Simulation summary

1. oxygen vacancy near the a-SiO₂/a-InGaZnO₄ interface (model 2), 0.4 Å from interface 1 on the amorphous SiO₂ side: r2SCAN (remark: one site in one model; includes a wider rearrangement of the stack; an unsure charge correction; the same calculation in HSE06 missed its lab check) +2/0 CTL referenced to the VBM of amorphous InGaZnO₄ 0.76 eV